Compound; Space group; Method; Result
Ba3TiN3; P63/m; r2SCAN; "shear modulus 16 GPa; Young's modulus 42 GPa"
Li2AuBi; Pnma; r2SCAN+D4; "density 9.19 g/cm³; energy above competing phases -10 meV/atom; states at Fermi level 0.07 per eV per atom"